Calculated properties

* (10-10)-oriented rhombohedral RhNiF6 surface (R-3, #148), t_film = 4.3 Å: r2SCAN+rVV10 valence band maximum below the vacuum level 7.80 eV
* ZrSn4S10, P substituting for S (site 2 of 5) in a sheet, 1 in 20: optB86b-vdW (remark: doubtful) valence band maximum below the vacuum level 6.39 eV
* HgCdMgS3, (010) thin film, thickness ≈ 8 Å, indexed as {100} in the underlying tetragonal cell, Se substituted for the outermost S: DFT (r2SCAN) valence band maximum below the vacuum level 5.73 eV
* (11-20)-oriented rhombohedral ordered Mg0.25Cd0.75S0.5Se0.5 surface (R3m, #160), t_film = 8.4 Å: HSE03 valence band maximum below the vacuum level 6.36 eV
* (001)-oriented monoclinic CoSrGe2O6 surface (C2/c, #15), t_film = 5.3 Å: DFT-PBEsol valence band maximum below the vacuum level 4.82 eV
* SnP2O6F2 (P-3), sheet, 2 layers: HLE17 valence band maximum below the vacuum level 10.84 eV
* (001)-oriented beta-osmium tetraphosphide surface, t_film = 18.7 Å: TASK valence band maximum below the vacuum level 5.15 eV
* (100)-oriented orthorhombic Na2CsH3 surface (Immm, #71), t_film = 8.2 Å: DFT (r2SCAN) valence band maximum below the vacuum level 4.17 eV